DFT results

When BeZrIrAl (P-42m) is calculated with DFT (PBEsol), the mean density of states in a window of roughly ±0.4 eV centred on E_F is 0.332 states/eV per atom and the energy relative to the F4̄3m ordering is 113.2 meV per atom.